First-principles data

Within r2SCAN+rVV10, the reaction Ru(EtCp)2 → C14H17Ru* + H* (by C-H scission; Ru(EtCp)2 = bis(ethylcyclopentadienyl)ruthenium) at a full inhibitor layer of butanethiol (bound by BuSH → C4H9S* + ½ H2; 5.9 per nm²), less one molecule per cell, on bare Cu(100) (1.01 nm² cell) (remark: not checked against measurements; a higher saddle may lie on the way; the reference layer relaxed to a lower form) is found to have a transition-state energy (relative to the separated reactants) of 1.95 eV and a shift of the transition-state energy by the inhibitor (inhibited less uninhibited surface, each at its best site) of 2.07 eV. The reaction [C3H4F3S]* + Hf(NMe2)4 → NMe2* + [C3H4F3S]Hf(NMe2)3 (Hf(NMe2)4 = tetrakis(dimethylamido)hafnium) at a full inhibitor layer of CF3C2H4SH (bound by CF3C2H4SH + OH* → C3H4SF3* + H2O; 3.3 per nm²) on amorphous HfO2 surface with an OH density of 6.7 nm⁻² (1.19 nm² of surface per supercell) was studied in rev-vdW-DF2//r2SCAN+rVV10 (remark: not checked against measurements; one patch of a glass that a learned potential made), where its reaction energy (from the separated reactants to the adsorbed products) equals -0.63 eV and its reaction energy (from the separated reactants to the separated products) equals 0.10 eV. Within rev-vdW-DF2//r2SCAN+rVV10, the reaction AlCl3 → AlCl2* + Cl* at a full inhibitor layer of butanethiol (bound by BuSH → C4H9S* + ½ H2; 6.1 per nm²), less one molecule per cell, on bare (110) face of tungsten (1.48 nm² of surface per supercell) (remark: not checked against measurements; the inhibitors move aside, over an unknown barrier; the reference layer relaxed to a lower form) is found to have a reaction energy (from the separated reactants to the adsorbed products) of -1.55 eV. Within optB88-vdW//r2SCAN+rVV10, the reaction HfCl4 → HfCl3* + Cl* at a full inhibitor layer of aniline (bound by aniline → C6H6N* + H*; 2.7 per nm²) on adsorbate-free amorphous Al2O3 (1.11 nm² of surface per supercell) (remark: not checked against measurements; one patch of a glass that a learned potential made; other bonds change too) is found to have a reaction energy (from the separated reactants to the adsorbed products) of -0.21 eV. Dimethylbis(methylcyclopentadienyl)hafnium adsorbed on bare (0001) face of ruthenium (1.57 nm² of surface per supercell) was studied in transition-state theory on optB88-vdW//r2SCAN+rVV10 (remark: not checked against measurements; the adsorbed molecule has a nearly broken bond), where its Arrhenius activation energy of molecular desorption (250 °C) equals 2.29 eV, its log10 of the rate constant of molecular desorption in s⁻¹ (150 °C) equals -7.6, its log10 of the rate constant of molecular desorption in s⁻¹ (250 °C) equals -2.3, its log10 of the rate constant of molecular desorption in s⁻¹ (350 °C) equals 1.2 and its log10 of the rate constant of molecular desorption in s⁻¹ (450 °C) equals 3.7. Within r2SCAN+rVV10, the reaction N-H* + HfCp(NMe2)3 → N-Hf(NMe2)3* + CpH (HfCp(NMe2)3 = (cyclopentadienyl)tris(dimethylamido)hafnium) on α-cristobalite SiO2(101) slab terminated with NH2 at 4.9 groups/nm² (1.63 nm² of surface per supercell) (remark: the slab has a lower form; the surface is metastable, as it has a lower form) is found to have a Bader charge of the reacting N atom at the transition state of -1.76 e, a Bader charge of the reacting H atom at the transition state of 0.30 e and a Bader charge of the reacting Hf atom at the transition state of 2.43 e. Tricarbonyl(trimethylenemethane)ruthenium adsorbed on a full inhibitor layer of phenol (bound by phenol → C6H5O* + ½ H2; 5.6 per nm²) on TiN (100), bare (1.78 nm² of surface per supercell) was studied in r2SCAN+rVV10 (remark: not checked against measurements), where its molecular adsorption energy (negative if bound) equals -0.41 eV. Within transition-state theory on optB88-vdW//r2SCAN+rVV10, methoxo(methyl)bis(methylcyclopentadienyl)hafnium adsorbed on a-Si3N4 (F: 4.3 nm⁻², NH: 4.3 nm⁻²) (1.16 nm² of surface per supercell) (remark: not checked against measurements; one patch of a glass that a learned potential made; the slab has a lower form) is found to have a Arrhenius activation energy of molecular desorption (250 °C) of 1.09 eV, a log10 of the rate constant of molecular desorption in s⁻¹ (150 °C) of 5.9, a log10 of the rate constant of molecular desorption in s⁻¹ (250 °C) of 8.5, a log10 of the rate constant of molecular desorption in s⁻¹ (350 °C) of 10.1 and a log10 of the rate constant of molecular desorption in s⁻¹ (450 °C) of 11.3.